{"compound": "W2MoS4Se2", "system": "Sb_{Se} (next to 2 Mo and 1 W) in a sheet, 1 in 6", "method": "PBE", "remark": "doubtful", "WF [eV]": 5.70}